Calculated properties

PBE+D3(BJ) gives Zn2SO4 (P2/c) (biaxial ε∥ = +1.5%, (001) plane) a unit cell dimension a of 5.601 angstrom, a lattice parameter b of 4.469 angstrom, a cell parameter along the c axis of 8.071 angstrom, a D_calc of 3.744 g/cm3, an average nearest-neighbor distance ⟨dNN⟩ of 1.667 angstrom and a shortest O–neighbor distance in the first coordination shell of 1.477 angstrom. PBE gives TaSn2ScO6 (Amm2) a calculated direct gap Eg,dir of 2.508 eV.